[DFT-r2SCAN] monoclinic gallium oxide, complex formed by In replacing Ga and Si replacing Ga, charge +1, on the Ga site with 6 O at 1.94 to 2.07 Å and the Ga site with 4 O at 1.84 to 1.87 Å (remark: such values missed their lab check): defect-induced change in the 1s binding energy of one oxygen atom 3.2 Å from the center of the defect (initial-state model, relative to the perfect crystal) = 0.23 eV, defect-induced change in the 1s binding energy of one oxygen atom 3.3 Å from the center of the defect (initial-state model, relative to the perfect crystal) = 0.29 eV, defect-induced change in the 1s binding energy of one oxygen atom 3.7 Å from the center of the defect (initial-state model, relative to the perfect crystal) = 0.18 eV